Computed values

- wurtzite GaN with O replacing N at the 180° domain wall on (21-30), an IDB* with a kink every 2½ cells, whose step moves those kinks, charge +1, one defect per 87 Å² of wall: r²SCAN+rVV10 shortest oxygen bond at the most stable domain-wall position 1.98 angstrom, Bader charge of O at its most stable site at the domain wall -1.36 e, shortest O bond length in the preferred domain 2.02 angstrom, Bader partial charge of the oxygen atom in its preferred domain -1.35 e